DFT results

At the HSE06 hybrid DFT level, cubic InNiSb (F-43m) shows a calculated energy band gap of 0.00 eV. According to vdW-DF3-opt1, hexagonal Ni2PbGa2 (P63/mmc) has an average volume per atom of 16.5 Å³ per atom.